hybrid DFT (HSE06) run on full-Heusler MnCo2Ge, +2% biaxial strain in the (111) plane, other dimensions held finished: magnetic moment = 1.50 Bohr magnetons per atom; vs experiment: unstrained MnCo2Ge (L2_1, Fm-3m): saturation moment per atom = 1.21 μB